Computed values

MnCdSn₂N₂P₂ (space group P3m1), superlattice, 2/2 stacking / PBEsol / enthalpy of formation: 0.22 eV atom⁻¹
HfTiCN (space group P3m1), superlattice, 3/3 stacking / LDA / enthalpy of formation: -1.40 eV atom⁻¹
ordered SnS₀.₅Se₀.₅ (space group P4/mmm) / PBE / enthalpy of formation: -0.41 eV atom⁻¹
CoAg (space group P6̄m2) / PBEsol / enthalpy of formation: 0.48 eV atom⁻¹
ordered HgSi₀.₅Ge₀.₅N₂ (space group P3m1), superlattice, 1/1 stacking / MACE-MPA-0 (machine-learned potential) / enthalpy of formation: 0.38 eV atom⁻¹
WGeSi (space group I4mm) / PBE (remark: doubtful: it includes the strain energy of another functional's geometry) / enthalpy of formation: -0.06 eV atom⁻¹
HfTiZr2N4 (space group P-6m2), 2 + 2 superlattice / PET-OMAD-S (machine-learned potential) / enthalpy of formation: -1.88 eV atom⁻¹
cubic chromium nitride / MACE-MPA-0 (machine-learned potential) (remark: not the ground state) / enthalpy of formation: -0.39 eV atom⁻¹ [measured: formation enthalpy = -121 kJ/mol (298 K)]
Co₃Pd (space group Imm2) / PBEsol / enthalpy of formation: 0.08 eV atom⁻¹
YBiSc₂O₆ (space group P3̄m1), superlattice, 1/1 stacking / MACE-MPA-0 (machine-learned potential) / enthalpy of formation: -3.07 eV atom⁻¹
GaScAs₂ (space group R3m) / PBE / enthalpy of formation: -0.55 eV atom⁻¹
Li₂NaSi (space group I4/mmm) / PET-MAD-S 1.6 (machine-learned potential) / enthalpy of formation: -0.12 eV atom⁻¹
ordered Mg₀.₂₅Zn₀.₂₅Cd₀.₅O (space group Pmma), superlattice, 2/2 stacking / PBEsol / enthalpy of formation: -1.47 eV atom⁻¹
ordered W₀.₅Mo₀.₅PSb₀.₅As₀.₅ (space group Cm), superlattice, 1/1 stacking / rSCAN / enthalpy of formation: -0.14 eV atom⁻¹
cubic perovskite LAO / SevenNet-0 (machine-learned potential) / enthalpy of formation: -3.34 eV atom⁻¹ [measured: La2Al2O6 (R-3c): formation enthalpy = -3588 kJ/mol (298 K)]
ordered Sn₀.₅Ge₀.₅Se₂ (space group I4̄) / PBEsol (remark: doubtful: it includes the strain energy of another functional's geometry) / enthalpy of formation: -0.23 eV atom⁻¹
BaSrCuO₂Br (space group R3m), superlattice, 1/1 stacking / MACE-MPA-0+D3(BJ) (machine-learned potential) / enthalpy of formation: -2.22 eV atom⁻¹
LiScSe2 (space group P-6m2) / PET-MAD-S 1.6 (machine-learned potential) / enthalpy of formation: -1.65 eV atom⁻¹
HfWC (space group P3m1) / r2SCAN (remark: doubtful: it includes the strain energy of another functional's geometry) / enthalpy of formation: -0.49 eV atom⁻¹
SnSSe, 2D sheet / r²SCAN+D3(BJ) / enthalpy of formation: -0.44 eV atom⁻¹
Ni2SSe (space group P-6m2) / r2SCAN / enthalpy of formation: -0.30 eV atom⁻¹
RbLaZr2O6 (space group Amm2) / PBE / enthalpy of formation: -3.20 eV atom⁻¹
TaMoSe₂S₂ (space group P3m1), superlattice, 4/4 stacking / SCAN (remark: doubtful: it includes the strain energy of another functional's geometry) / enthalpy of formation: -0.90 eV atom⁻¹
PtNiZn₂ (space group Pmmm) / r2SCAN / enthalpy of formation: -0.43 eV atom⁻¹
ZrSnS3Te (space group P2), 2 + 2 superlattice / PBE / enthalpy of formation: -0.67 eV atom⁻¹
NbCr₂RuN₂ (space group P4mm) / r2SCAN (remark: doubtful: it includes the strain energy of another functional's geometry) / enthalpy of formation: -0.26 eV atom⁻¹
FeCuNi2 (space group P2/m) / PBE / enthalpy of formation: 0.04 eV atom⁻¹
Hf₂CN (space group P6̄m2) / PET-MAD-S 1.6 (machine-learned potential) / enthalpy of formation: -1.41 eV atom⁻¹
SrPbBiTaO₆ (space group Amm2), superlattice, 2/2 stacking / PBEsol / enthalpy of formation: -2.05 eV atom⁻¹
Cs₄PdPtC₄ (space group P3̄m1), superlattice, 1/1 stacking / PET-MAD-S 1.6 (machine-learned potential) / enthalpy of formation: -0.15 eV atom⁻¹
Mo₂AsPO (space group P2/m), superlattice, 1/1 stacking / PBEsol / enthalpy of formation: -0.55 eV atom⁻¹
Co₃Si₂ (space group P6̄m2) / PBEsol / enthalpy of formation: -0.42 eV atom⁻¹